Computed values

[RPBE] S diffusion along the Σ13 (431)[-111] symmetric tilt grain boundary in fcc Cu (remark: the same calculation in r2SCAN missed its lab check; may depend on the cell's width): diffusion activation energy along [-111], including any defect formation = 1.10 eV, minimum activation energy over directions, referenced to bulk diffusion = -0.18 eV, difference between grain-boundary and bulk activation energies plus segregation energy (lowest-barrier direction) = -1.11 eV